DFT results

## trigonal Mg3IrCu2 (P-3m1, #164), neutral missing Ir atom (v_Ir), 48-atom supercell
GGA-PBEsol results
near-Fermi-level density of states (DOS, window half-width ≈ 0.4 eV): 0.328 states/eV per atom

## In6AsSb5 (Amm2), (010) surface, 8.9 Å film
MACE-MPA-0 (machine-learned potential) results
surface energy γ: 0.3 J/m^2

## monoclinic NaIn2GaI4 (P2/m, #10), neutral antisite Na on the Ga sublattice (Na_Ga), 32-atom cell, chemical potentials of the pure elements
vdW-DF-C09 results
remark: doubtful: it includes the strain energy of another functional's geometry
defect formation energy: -1.9 eV

## Pb5SSe2Te2 (C2/m), (010) surface, 8.8 Å film
HSE results
ionisation energy: 5.0 eV